Calculated properties

PdBa2P3 in P21/c, no. 14, r2SCAN-optimized geometry with lattice parameters a < b < c by LAK + Boltzmann transport with a constant mean free path (remark: not checked against measurements; without dispersion, so weakly bound layers or chains may lie too far apart) => transverse orbital magnetoresistance Δρ/ρ (averaged over three axes, with field times mean free path at 100 T nm) 4.4 %, transverse orbital magnetoresistance Δρ/ρ (averaged over three axes, with field times mean free path at 1000 T nm) 86 %, longitudinal orbital magnetoresistance Δρ/ρ (averaged over three axes, with field times mean free path at 100 T nm) 2.7 %, longitudinal orbital magnetoresistance Δρ/ρ (averaged over three axes, with field times mean free path at 1000 T nm) 41 %
amorphous SiO2 with 4.1 Si-CH3 groups/nm², O atom (in C3H6O; bonded to C, and to Si of the surface) of reacted acetone (turned into C4H9O (with CH3 from the slab, on Si)), adsorption density 0.69 nm⁻² by r2SCAN ΔSCF on r2SCAN+rVV10 geometries (remark: its lab check passed, but had no case like this; one small patch, and a learned potential made the glass; other products may be lower) => core-level O 1s binding energy (from the vacuum level of the adsorbate-free surface, calibrated to one measured line) 537.00 eV, core-level O 1s binding-energy shift (relative to the substrate's own line) -0.34 eV, initial-state part of the O 1s shift (relative to the substrate's own line) -0.28 eV, final-state (screening) part of the O 1s shift (relative to the substrate's own line) -0.06 eV
Ru(0001) with 6.0 Cl per nm² on its terrace, etch step *RuO + *Cl → RuOCl(g) (the Ru is an adatom, and takes Cl from the terrace), 1.01 nm² cell by RPBE//r2SCAN+rVV10 (remark: not checked against measurements; other bonds change too) => activation barrier (from the start of the path) -0.01 eV
CH3CH2CH2CH3 adsorbed on Pt(111) by rev-vdW-DF2 (remark: this method missed its lab check on binding energies) => harmonic free energy of adsorption at 10 Pa (200 °C) 0.55 eV, harmonic free energy of adsorption at 10 Pa (300 °C) 0.78 eV, harmonic free energy of adsorption at 10 Pa (400 °C) 1.01 eV
polar o-Hf0.5Zr0.5O2 with 6.25% of the cations replaced by Be and 3.12% of the O sites left vacant as compensation, zero pressure, one Hf15Zr15Be2O62 SQS by DFT (r2SCAN) => mean static permittivity (at fixed strain) 23.9, static permittivity along the long axis a (at fixed strain) 19.9, static permittivity along b (at fixed strain) 24.8, static permittivity along the polar axis c (at fixed strain) 27.1
gaseous SeMe(vinyl), name: methyl(vinyl)selenium by ωB97M-V without VV10//ωB97X-D3(BJ) => dipole moment 1.01 D
MnP-type NiSi, beryllium incorporated on the nickel sublattice (Be_Ni) by RPBE (remark: not checked against measurements) => lowest principal value of the elastic dipole (positive if it expands the crystal) -1.7 eV, middle principal value of the elastic dipole (positive if it expands the crystal) -0.1 eV, highest principal value of the elastic dipole (positive if it expands the crystal) 1.7 eV
Mo in Im-3m, no. 229, unsupported nanowire of diameter 0.62 nm with its axis along [100], made, 6 atoms per period by DFT (r2SCAN) => density of states at the Fermi level 0.799 states/(eV atom)
wurtzite BeO in P63mc, N on O's site, neutral, 1 unpaired electron, 1e20 defects/cm³ by HSE06 (partly with r2SCAN force constants) + T-matrix and Boltzmann transport (remark: the same calculation in r2SCAN missed its lab check; leaves out scattering by the defect's spin or reorientation) => mean phonon-defect scattering rate from the force-constant change alone (3 THz) 3.3 ns⁻¹, mean phonon-defect scattering rate from the force-constant change alone (4 THz) 13 ns⁻¹, mean phonon-defect scattering rate from the force-constant change alone (6 THz) 91 ns⁻¹, mean phonon-defect scattering rate from the force-constant change alone (8 THz) 140 ns⁻¹, mean phonon-defect scattering rate from the force-constant change alone (12 THz) 69 ns⁻¹, mean phonon-defect scattering rate from the force-constant change alone (16 THz) 58 ns⁻¹
clean W(110) vs. amorphous SiO2 with 4.1 OH/nm², initial uptake of dichlorobis(cyclopentadienyl)hafnium after the inhibitor (dimethylamino)trimethylsilane (100 Pa; a layer with a one-molecule gap in each cell wherever it stays), precursor pressure of 10 Pa by transition-state theory on optB88-vdW//r2SCAN+rVV10 (no better than guessing on published processes) (remark: r2SCAN+rVV10 missed its lab check on sticking probabilities; first steps on ideal surfaces, not a film's selectivity; one patch of a glass that a learned potential made; the reference surface relaxed to a lower form; the slab has a lower form; this approach missed its lab check on selectivity; uptake on SiO2 may be too high; uptake on W(110) may be too high) => log10 of the uptake rate on W(110) over that on SiO2 (150 °C) 11.3
SrTiO3 in Pm-3m, cubic perovskite structure, in shear on (110) along [001], other stresses relaxed by HSE06 on r2SCAN geometries (remark: the same calculation in r2SCAN missed its lab check; in r2SCAN the structure is unstable, or nearly so, even before it's strained; another distortion may set in much earlier; earlier instabilities weren't tested) => ideal shear strength (estimated at r2SCAN's peak strain) 40.8 GPa
octafluorocyclobutane adsorbed on amorphous Si3N4 with 4.3 NH2 and 4.3 NH per nm², adsorbed as the whole molecule, 0.86 per square nanometre by r2SCAN+rVV10 (remark: one small patch, and a learned potential made the glass; the surface is metastable, as it has a lower form) => net Bader charge on the adsorbate -0.06 e, vacuum level shift on adsorption 0.23 eV
a-InGaZnO4, In atom (bonded to 6 O at 2.06 to 2.39 Å), no defects, quench #3 by HSE06 on r2SCAN geometries (remark: such values missed their lab check, which had only other elements; a learned potential made the glass) => quadrupole coupling C_Q of ¹¹⁵In -272 MHz
free-standing (111) slab of monoclinic (P21/c) HfO2 with 8 cation layers, 4 H2O(ads) per side per cell, cell area 49 Å² by r2SCAN+rVV10 (remark: not checked against measurements; sensitive to the arrangement of H; the k-mesh can miss a band edge) => electron affinity (from the bulk band edge, mean of both faces) 1.76 eV
a free-standing (110) film of 4 cation layers cut from rutile (P42/mnm) TiO2, 2×1 cell, with 1 × (O replaced by 2 F) on each face per 38 Å² cell by r2SCAN+rVV10 (remark: not checked against measurements) => mean bond length of F bound to 1 cation (at the surface) 1.75 Å, mean Bader charge of F bound to 1 cation (at the surface) -0.58 e, mean bond length of F bound to 2 cations (at the surface) 1.98 Å, mean Bader charge of F bound to 2 cations (at the surface) -0.71 e, mean bond length of O bound to 2 cations (at the surface) 1.81 Å, mean Bader charge of O bound to 2 cations (at the surface) -0.98 e
Σ53 (6-41)[11-2] symmetric tilt grain boundary in fcc Ir by LAK + Landauer transport (remark: the same calculation in r2SCAN missed its lab check) => specific resistance 0.576 fΩ m², mean electron reflection probability 53.5 %, Landauer conductance per area 0.9300 ×10¹⁵ S/m²